Computed values

1. AlB2-type titanium diboride (space group P6/mmm, hexagonal), +2.4% uniaxial strain parallel to [112̄0]: DFT-r2SCAN density of states within about 0.2 eV of the Fermi level 0.129 states/eV per atom, energy relative to the unstrained cell 9.565 meV/atom, uniaxial stress, positive in tension 14.80 GPa
2. Pd₃C (space group P6₃22, hexagonal): DFT (LDA) density of states within about 0.2 eV of the Fermi level 0.420 states/eV per atom
3. LaPt3B (space group P4mm): SCAN density of states within about 0.2 eV of the Fermi level 0.127 states/eV per atom
4. Pb2GeHgTe4 (space group Cmmm): DFT-PBEsol density of states within about 0.2 eV of the Fermi level 0.346 states/eV per atom
5. TiMnFePt (space group Pmmm, orthorhombic), +1.2% uniaxial strain parallel to [001]: DFT-PBEsol density of states within about 0.2 eV of the Fermi level 0.753 states/eV per atom, mean Fermi velocity 2.695 10⁵ m/s, spin polarisation near the Fermi level -17.47 %, largest spin moment on one atom 3.014 μB, energy relative to the unstrained cell 0.527 meV/atom, uniaxial stress, positive in tension 1.405 GPa
6. Ca₄RhGa₃ (space group Pmm2, orthorhombic): vdW-DF-cx density of states within about 0.2 eV of the Fermi level 0.595 states/eV per atom
7. V₂Mn (space group I4/mmm, tetragonal): DFT-HSE06 density of states within about 0.2 eV of the Fermi level 0.374 states/eV per atom, mean Fermi velocity 5.844 10⁵ m/s
8. Ti2Se3 (space group R-3m), -1% uniaxial strain along [11-20]: DFT (LDA) density of states within about 0.2 eV of the Fermi level 0.952 states/eV per atom
9. Ti₄SnSb (space group P6̄m2, hexagonal): MS2 density of states within about 0.2 eV of the Fermi level 1.110 states/eV per atom
10. CdZr₃O (space group Cmcm, orthorhombic): AM05 density of states within about 0.2 eV of the Fermi level 0.683 states/eV per atom
11. TiNiGeSi (space group Pmn2₁, orthorhombic): optPBE-vdW density of states within about 0.2 eV of the Fermi level 0.374 states/eV per atom
12. MgLa₂CrO₆ (space group R3̄, rhombohedral), (0001) in-plane biaxial strain of +1.6%: DFT (LDA) density of states within about 0.2 eV of the Fermi level 0.519 states/eV per atom, spin polarisation near the Fermi level 100 %, largest spin moment on one atom 1.549 μB, energy relative to the unstrained cell 5.997 meV/atom, mean in-plane stress, positive in tension 5.325 GPa